At the r2SCAN+SOC level, a neutral Te vacancy (site 2 of 2) in La4AsTe3 in R-3m (32-atom cell, from the pure elements) (remark: doubtful: it includes the strain energy of another functional's geometry) shows a formation energy of 4.39 eV. At the DFT-LDA level, a neutral Cd-on-Zn antisite (site 3 of 6) in CdZn6Se7 in R3m (42-atom cell, from the pure elements) (remark: doubtful: it includes the strain energy of another functional's geometry) shows a formation energy of 0.20 eV.